* Bi1 Cu1 S2 (11-20) surface [R-3m], film 8.3 angstroms in thickness: r2SCAN+D4 E<sub>vac</sub> − E<sub>VBM</sub> 5.2 eV
* Cu1 Ni1 Sn2 [P-3m1]: HISS DOS near E<sub>F</sub> (about ±0.4 eV) 0.291 states/eV per atom
* LaRhPF [P4/nmm], (100) surface, 3.9 Å film: r2SCAN surface formation energy 1.0 J/m²
* Ag1 Mg1 Pt1 Zr1 [F-43m]: PBEsol mean atomic volume 18 Å³ per atom
* Cs1 Ga1 Se2 [C2/c], neutral Ga vacancy (V<sub>Ga</sub>), 32-atom cell, chemical potentials of the pure elements: PBEsol E<sub>f</sub> 3.5 eV
* Ta2 W1 [I4/mmm]: r2SCAN formation enthalpy -0.1 eV atom⁻¹
* As4 Ca3 Pd2 [C2/m], neutral Ca vacancy (V<sub>Ca</sub>) (site 1 of 2), 36-atom cell, chemical potentials of the pure elements: PET-OMAD-S (machine-learned potential) E<sub>f</sub> 3.4 eV
* Be1 Sb2 Si1 [I-42d]: PBEsol frequency of the lowest Γ-point optical mode (negative values denote imaginary frequencies) 75.25 cm-1